DFT results

4H-SiC, Si_C–N_C pair, 4H polytype, charge 0, spin 1/2, on the hexagonal site of C and the quasi-cubic site of C, about Cs symmetry, nucleus: Si with 4 Si at 2.15 to 2.19 Å, part of the defect, 2.17 Å from the atom with the most spin
functional: PBEsol on HSE06 geometries
remark: this charge is never the stable one
spin-up minus spin-down electron count in the atom's Voronoi cell: 0.010 electrons

monoclinic HfO2 in P21/c, no. 14, Lu_Hf–F_O pair, charge -1, spin 1/2, on the O site with 3 Hf at a mean 2.08 Å, about C1 symmetry, nucleus: Hf with 7 O at 2.07 to 2.25 Å, 3.2 Å from the atom with the most spin
functional: PBEsol on HSE06 geometries
spin-up minus spin-down electron count in the atom's Voronoi cell: 0.142 electrons